Computed values

Cu (Fm-3m), Ag-H pair (Ag on Cu's site and interstitial H), 108-site supercell, 3.12 Å apart, sharing 3 host neighbours, H beside 6 Cu
functional: r²SCAN
relaxation volume change ΔV_rel on pairing: -0.2 Å3
max. displacement of a matrix atom: 0.08 Å
partial charge on silver from Bader analysis: -0.18 e
d_min(Ag-Cu): 2.59 Å
displacement of Ag from the ideal lattice site: 0.01 Å
partial charge on hydrogen from Bader analysis: -0.28 e

aluminium (Al) (Fm-3m), Ti_Al + O_i defect complex, 108-site supercell, pair separation 4.33 Å, 1 common host neighbor, O coordinated by 4 Al
functional: r²SCAN
relaxation volume change ΔV_rel on pairing: 0.2 Å3
max. displacement of a matrix atom: 0.16 Å
partial charge on titanium from Bader analysis: 0.92 e
d_min(Ti-Al): 2.72 Å
displacement of Ti from the ideal lattice site: 0.01 Å
partial charge on oxygen from Bader analysis: -1.86 e

copper dialuminide (CuAl2) (I4/mcm), Mo_Al + O_i defect complex, θ phase structure, 96-site supercell, 3.88 Å apart, sharing no host neighbours, O beside 4 Al
functional: r²SCAN
relaxation volume change ΔV_rel on pairing: -0.3 Å3
max. displacement of a matrix atom: 0.27 Å
partial charge on molybdenum from Bader analysis: -0.65 e
d_min(Mo-Al): 2.52 Å
displacement of Mo from the ideal lattice site: 0.44 Å
partial charge on oxygen from Bader analysis: -1.84 e

molybdenum (Mo) (Im-3m), Ti_Mo + C_i defect complex, separated by 1.93 Å, 4 host atoms adjacent to both, 5 Mo around C, 108-site supercell
functional: r²SCAN
relaxation volume change ΔV_rel on pairing: -0.9 Å3
max. displacement of a matrix atom: 0.35 Å
partial charge on titanium from Bader analysis: 1.25 e
d_min(Ti-Mo): 2.61 Å
displacement of Ti from the ideal lattice site: 0.37 Å
partial charge on carbon from Bader analysis: -1.55 e